DFT results

Within r2SCAN meta-GGA, strontium zinc oxide in Cmcm, orthorhombic is found to have a lattice constant a of 3.346 angstrom, a b-axis lattice constant of 11.39 angstrom, a c of 5.782 angstrom, a crystallographic density D_x of 5.576 g cm⁻³ and a mean distance to the closest neighbouring atom of 2.119 angstrom.